DFT results

Compound	Space group	Functional	Density of states within about 0.2 eV of the Fermi level [states/eV per atom]
In2B2NAs3	Amm2	BLYP	0.430